Calculated properties

- BH<sub>3</sub>* + Br* -> BH<sub>2</sub>* + HBr* on Mo (321): r2SCAN+rVV10//rev-vdW-DF2 (remark: not checked against measurements) reaction energy with each species adsorbed separately 2.26 eV
- dissociation step *Ti(CH<sub>2</sub>)(CH<sub>3</sub>) → *Ti(CH<sub>3</sub>) + *CH<sub>2</sub> on the (100) facet of TiN terminated by both N and Ti: rev-vdW-DF2 (remark: this method puts whole depositions too far uphill) reaction energy with each species adsorbed separately 1.90 eV
- HI* → H* + I* dissociation on Si-terminated RhSi(011) (MnP type, axes b < a < c): r2SCAN+rVV10//rev-vdW-DF2 (remark: not checked against measurements) reaction energy with each species adsorbed separately -1.37 eV
- CH<sub>3</sub>C(O)C(CH)CH<sub>2</sub>(a) → CH<sub>2</sub>C(CH)C(CH<sub>2</sub>)O(a) + H(a) on the Ru(10-11) facet: r2SCAN+rVV10//rev-vdW-DF2 (remark: not checked against measurements) reaction energy with each species adsorbed separately -0.41 eV
- splitting of chemisorbed SiClI into adsorbed SiI and a chlorine adatom on Si-terminated Mo<sub>3</sub>Si(110): rev-vdW-DF2 (remark: not checked against measurements) reaction energy with each species adsorbed separately 0.14 eV
- CH<sub>2</sub>CO(a) → CH<sub>2</sub>C(a) + O(a) on the Rh(211) facet: rev-vdW-DF2 (remark: not checked against measurements) reaction energy with each species adsorbed separately -0.23 eV
- bare Cu(111), reaction ethanedithiol → C2H5S2* + H* (by S-H scission; ethanedithiol = 1,2-ethanedithiol), 0.88 nm² cell: optB88-vdW//r2SCAN+rVV10 (remark: not checked against measurements) annealed-surface reaction energy, separated reactants to adsorbed products -1.60 eV
- SiClF<sub>3</sub>(ads) → SiClF<sub>2</sub>(ads) + F(ads) on NiSi(111) with mixed Ni/Si termination: RPBE//rev-vdW-DF2 (remark: not checked against measurements) reaction energy with each species adsorbed separately -0.95 eV
- amorphous Si<sub>3</sub>N<sub>4</sub> with 4.3 NH<sub>2</sub> and 4.3 NH per 100 Å² of surface, reaction N-H* + MoO2Cl2 → N-MoO2Cl* + HCl at a full inhibitor layer of pinacolborane (bound by HBpin + H* → BC6H12O2* + H2; 1.7 per nm²), cell footprint 1.16 nm²: optB88-vdW//r2SCAN+rVV10 (remark: not checked against measurements; its edge-sharing tetrahedra may be unusually reactive; one patch of a glass that a learned potential made; the slab has a lower form) ΔE, separated reactants → separated products 0.10 eV
- the reaction AlHCl* → AlH* + Cl* on Al-terminated Al3Ti(110): r2SCAN+rVV10//rev-vdW-DF2 (remark: this method puts whole depositions too far uphill) reaction energy with each species adsorbed separately 0.36 eV
- non-crystalline Zr<sub>2</sub>Al<sub>2</sub>O<sub>7</sub>, reaction Al-O + HF → Al-F + H-O of one molecule with one Al-O bond, one representative site: d(Al–O) = 2 Å, attacked Al neighbors 6 O, leaving O neighbors 2 Al + 1 Zr, ∠Al–O–X = 98°, 126° from this bond: rev-vdW-DF2 on r2SCAN+rVV10 geometries (remark: the same calculation in r2SCAN+rVV10 missed its lab check on reaction energies; a learned potential made the glass; other bonds change too; the search is unsure in glasses with a metal; the molecule falls apart with no barrier) reaction energy ΔE referenced to the isolated molecule and the bare glass, negative if favorable -0.17 eV
- Si<sub>3</sub>H<sub>8</sub>* dissociation to SiH<sub>3</sub>SiH<sub>2</sub>SiH<sub>2</sub>* and H* on Mo/Si-terminated t-MoSi<sub>2</sub>(110): RPBE//rev-vdW-DF2 (remark: not checked against measurements; an adsorbate has partly split; a bond is so stretched that an adsorbate may be little more than its pieces) reaction energy with each species adsorbed separately -0.07 eV
- fluorinated monoclinic ZrO2(-111), with 18.0 F per nm², ligand transfer F* + Hacac → acac* + HF, which hands acac to a top Zr atom (originally bonded to 5 F and 3 O), 1.33 nm² cell: RPBE//r2SCAN+rVV10 (remark: not checked against measurements; other bonds change too; the starting site has a lower form; the surface is metastable, as it has a lower form) E<sub>rxn</sub>, isolated reactants to isolated products 1.28 eV, reaction energy from the separated reactants to the adsorbed products, before desorption 1.07 eV, reaction energy of the product desorption step 0.21 eV
- RhF6* + AlCl3* -> RhF5* + AlCl3F* on Al/Rh-terminated RhAl (110): r2SCAN+rVV10//rev-vdW-DF2 (remark: this method puts whole depositions too far uphill) reaction energy with each species adsorbed separately -4.11 eV
- AlH(CH<sub>3</sub>)Br* -> AlH(CH<sub>3</sub>)* + Br* on γ-TiAl(110) with Al termination: rev-vdW-DF2 (remark: this method puts whole depositions too far uphill) reaction energy with each species adsorbed separately 0.11 eV
- ZnCl<sub>2</sub>(a) → ZnCl(a) + Cl(a) on the Ir(111) facet: r2SCAN+rVV10//rev-vdW-DF2 (remark: this method puts whole depositions too far uphill) reaction energy with each species adsorbed separately -0.12 eV
- NH<sub>3</sub>* + O* → NH<sub>2</sub>* + OH* over the Ni-terminated δ-Ni<sub>2</sub>Si (100) surface (cell axes b < a < c): RPBE//rev-vdW-DF2 (remark: not checked against measurements) reaction energy with each species adsorbed separately 0.19 eV
- surface decomposition of AlCl3* to AlCl2* + Cl* on the Al termination of RuAl(100): r2SCAN+rVV10//rev-vdW-DF2 (remark: this method puts whole depositions too far uphill) reaction energy with each species adsorbed separately 0.65 eV
- reaction Al(dmap)* → Al* + dmap* on Ni(111), dmap: 1-dimethylamino-2-propoxide: RPBE//rev-vdW-DF2 (remark: this method puts whole depositions too far uphill) reaction energy with each species adsorbed separately 2.11 eV
- the reaction SiHF* → SiF* + H* on Si-terminated IrSi(011) (axes b < a < c): r2SCAN+rVV10//rev-vdW-DF2 (remark: not checked against measurements) reaction energy with each species adsorbed separately 0.07 eV
- AlFI<sub>3</sub>(ads) → AlI<sub>3</sub>(ads) + F(ads) on IrAl(110) with mixed Al/Ir termination: optB88-vdW//rev-vdW-DF2 (remark: this method puts whole depositions too far uphill; a bond is so stretched that an adsorbate may be little more than its pieces) reaction energy with each species adsorbed separately 0.76 eV
- otherwise H-terminated 4H-SiC(0001) with bilayer steps, reaction SiCl2(g) → SiCl2* (addition to dangling bonds; the Si atom bridges the two sites) at two neighbouring atoms of a step's edge (bare C and bare C), cell cross-section 2.62 nm² parallel to the surface: HSE06-D3(BJ)//r2SCAN+rVV10 (remark: not checked against measurements; other bonds change too) reaction energy relative to the separated reactants -3.01 eV
- amorphous SiO<sub>2</sub> surface bearing 4.1 OH groups per nm², reaction C4H10O3P* + H2O → BuPO3H2 + OH* at a full inhibitor layer of butylphosphonic acid (bound by BuPO3H2 + OH* → PC4H10O3* + H2O; 3.4 per nm²), cell footprint 1.45 nm²: HSE06-D3(BJ)//r2SCAN+rVV10 (remark: r2SCAN+rVV10 missed its lab check on layers' densities and losses; one patch of a glass that a learned potential made; the slab has a lower form) reaction energy to the adsorbed products, relative to the separated reactants -0.44 eV, ΔE, separated reactants → separated products 0.74 eV, byproduct desorption energy, E<sub>des</sub> 1.17 eV
- bare W(110), reaction SiH3(NiPr2) → SiH2(NiPr2)* + H* (SiH3(NiPr2) = (diisopropylamino)silane) at a full inhibitor layer of (dimethylamino)trimethylsilane (bound by SiMe3(NMe2) → SiC5H14N* + ½ H2; 2.0 per nm²), 1.48 nm² cell: r2SCAN+rVV10 (remark: not checked against measurements; other bonds change too; the inhibitors move aside, over an unknown barrier) reaction energy to the adsorbed products, relative to the separated reactants -2.88 eV
- amorphous Al<sub>2</sub>O<sub>3</sub> surface bearing 7.2 OH groups per nm², reaction [C6H13S]* + MoO2Cl2 → Cl* + [C6H13S]MoO2Cl at a full inhibitor layer of hexanethiol (bound by HexSH + OH* → C6H13S* + H2O; 4.5 per nm²), cell footprint 1.11 nm²: HSE06-D3(BJ)//r2SCAN+rVV10 (remark: not checked against measurements; one patch of a glass that a learned potential made; the slab has a lower form) reaction energy to the adsorbed products, relative to the separated reactants -0.57 eV
- the reaction Al(CH3)3Cl* + TaCl4* → Al(CH3)2Cl* + Ta(CH3)Cl4* on Al-terminated Al3Ta(110): RPBE//rev-vdW-DF2 (remark: this method puts whole depositions too far uphill; the program warned about an electronic state) reaction energy with each species adsorbed separately 0.43 eV
- amorphous TiO<sub>2</sub> surface bearing 4.1 OH groups per nm², reaction MoCl5 → MoCl4* + Cl* at a full inhibitor layer of bis(dimethylamino)dimethylsilane (bound by SiMe2(NMe2)2 + H* → SiC4H12N* + C2H7N; 2.0 per nm²), cell footprint 1.46 nm²: rev-vdW-DF2//r2SCAN+rVV10 (remark: not checked against measurements; in the adsorbed product the ligand only bridges to the surface; one patch of a glass that a learned potential made) reaction energy to the adsorbed products, relative to the separated reactants -0.54 eV
- bare cubic TaN(100), distorted, reaction BuPO3H2 → O2P(OH)Bu* + H* (by O-H scission, on the surface's metal atoms; BuPO3H2 = butylphosphonic acid), cell footprint 1.54 nm²: RPBE//r2SCAN+rVV10 (remark: not checked against measurements; a structure isn't fully relaxed; its electronic state is in doubt; the ideal slab's distortion is peculiar to this cell) reaction energy to the adsorbed products, relative to the separated reactants -2.38 eV
- Si(100) (2×1) reconstructed surface with every dimer atom capped by one H, reaction Si-H* + MoCp2H2 → Si-MoH2(C5H5)* + CpH (MoCp2H2 = bis(cyclopentadienyl)dihydridomolybdenum), cell footprint 1.18 nm²: r2SCAN+rVV10 (remark: not checked against measurements) reaction energy to the adsorbed products, relative to the separated reactants 0.62 eV, ΔE, separated reactants → separated products 1.92 eV, reaction energy from the separated reactants to the separated products, with the surface annealed 0.80 eV, byproduct desorption energy, E<sub>des</sub> 1.30 eV
- bare WC(0001), ending in W, reaction aniline → C6H6N* + H* (by C-H scission), cell footprint 0.88 nm²: optB88-vdW//r2SCAN+rVV10 (remark: not checked against measurements) annealed-surface reaction energy, separated reactants to adsorbed products -2.88 eV
- low-k organosilicate glass (SiCOH) with a 1:1 CH3:Si ratio (Si<sub>22</sub>C<sub>22</sub>O<sub>33</sub>H<sub>66</sub> supercell), reaction Si-O + HF → Si-F + H-O of one molecule with one Si-O bond, lowest located in a site search for this bond type: PBE0-D3(BJ) on r2SCAN+rVV10 geometries (remark: the same calculation in r2SCAN+rVV10 missed its lab check on reaction energies; the glass is a bond-switching model) reaction energy ΔE referenced to the isolated molecule and the bare glass, negative if favorable -0.71 eV
- CH<sub>3</sub>CHO(ads) → CH<sub>3</sub>CO(ads) + H(ads) on CoAl(110) with mixed Al/Co termination: rev-vdW-DF2 (remark: not checked against measurements) reaction energy with each species adsorbed separately -0.59 eV